compound & symmetry & system & expt. & method & remark & result \\
\hline
ordered In$_{0.75}$Ga$_{0.25}$S & Cm & -1% biaxial strain in the (100) plane & - & rev-vdW-DF2 & - & reciprocal of the direction-averaged inverse hole effective mass 0.277 m₀; E$_{strained}$ − E$_{unstrained}$ 1.637 meV atom⁻¹; average in-plane stress (tensile positive) -0.969 GPa \\
YWN$_3$ & C2/m & - & - & MACE-MPA-0 (machine-learned potential) & doubtful: it relaxed to a cell whose proportions differ from the given one's by over 8% & Voigt–Reuss–Hill shear modulus 45.54 GPa; aggregate Young's modulus Y (VRH) 121.9 GPa; Poisson's ratio ν$_H$ in the Hill approximation 0.338; polycrystalline longitudinal sound velocity 5.154 km s⁻¹; polycrystalline transverse sound velocity 2.549 km s⁻¹; Θ$_D$ (elastic) 346.1 K \\
ordered Hg$_{0.5}$Zn$_{0.5}$Se$_{0.5}$Te$_{0.5}$ & P$\bar{4}$m2 & - & - & Stillinger-Weber (force field) & without LO-TO splitting & top zone-centre optical mode 299 cm^-1 \\
Cs$_2$MgCoAg$_2$S$_4$ & C222 & - & - & r²SCAN & - & net magnetization 0.30 μB/atom \\
ordered TiNiGe$_{0.25}$Si$_{0.75}$ & Pm & - & - & PET-OMat-S (machine-learned potential) & without LO-TO splitting & top zone-centre optical mode 412 cm^-1 \\
ordered MoTa$_{0.5}$Nb$_{0.5}$As$_3$ & Cm & at 12 GPa & - & HISS & - & density of states within about 0.2 eV of the Fermi energy 0.252 states/eV per atom \\
CAl$_4$I$_6$O & R3m & - & - & rVV10 & - & crystal density 3.513 g/cm^3; avg. NN distance r$_{NN}$ 2.284 Å; lattice parameter along the a axis 13.40 Å; unit-cell parameter c 8.183 Å; average distance from the I site to its first coordination shell 2.583 Å \\
In3Se2S & P3m1 & - & - & M08-HX & - & computed direct gap E$_g$,dir 3.349 eV \\
C$_6$H$_{16}$B$_2$Cl$_4$N$_2$ & P$\bar{1}$ & +4.5% biaxial strain in the (001) plane, other dimensions held & - & HSE06+D3 & - & computed bandgap energy 7.32 eV \\
Ni$_3$Au & P6$_3$/mmc & - & Ni0.75Au0.25 (alloy, Fm-3m): saturation moment per atom 0.32 μB (quenched solid solution, from saturation magnetisation extrapolated to 0 K) & AM05 & - & net magnetization 0.37 μB/atom \\
Fe5CoPd2Ni2 & P4/mmm & +2% biaxial strain in the (001) plane & - & PET-OMat-S (machine-learned potential) & - & volume 12.5 Å³ per atom \\
Ta$_2$WSiC$_4$ & P3m1 & - & - & LDA & doubtful: it includes the strain energy of another functional's geometry & ΔH$_f$ 0.20 eV/atom \\
TaNiCo$_4$ & F$\bar{4}$3m & - & - & mBEEF & doubtful & volume 11.7 Å³ per atom \\
SrAu3Ga & P4/nmm & - & - & SevenNet-0 (machine-learned potential) & - & Voigt–Reuss–Hill shear modulus 11.60 GPa; aggregate Young's modulus Y (VRH) 32.59 GPa; elastic stiffness constant C$_{11}$ 59.00 GPa; elastic stiffness constant C$_{12}$ 50.04 GPa; elastic stiffness constant C$_{13}$ 68.13 GPa; elastic stiffness constant C$_{33}$ 107.1 GPa \\
Lu$_2$AlNbO$_7$ & Cm & +1.6% biaxial strain in the (001) plane, other dimensions held & - & vdW-DF-cx & doubtful & effective mass of electrons 2.54 m₀ \\
ordered Hf$_{0.5}$Ti$_{1.5}$Ge & P$\bar{3}$m1 & - & - & GGA-PBEsol & - & ΔH$_f$ -0.55 eV/atom \\